compound	space group	theory	result	experiment
PbS (lead(II) sulfide)	Cmcm, #63	HSE06+D3	theoretical least direct gap 1.61 eV; theoretical band gap with spin-orbit coupling 1.21 eV; density 8.08 g/cm³; energy above competing phases 15 meV/atom	PbS (Fm-3m): band gap = 0.41 eV (bulk); PbS (galena, Fm-3m): density = 7.4 g/cm³; PbS (rocksalt, Fm-3m): smallest direct gap = 0.41 eV (300 K)
CaTi4N6	C2/m	HSE06	theoretical least direct gap 2.04 eV	-
Ca₄LaO(BO₃)₃ (lanthanum calcium oxyborate)	Cm, #8	HSE06	theoretical least direct gap 6.07 eV	-
KCu₃Te₂ (potassium copper telluride)	C2/m, #12	HSE06	theoretical least direct gap 1.14 eV; theoretical band gap with spin-orbit coupling 1.02 eV	-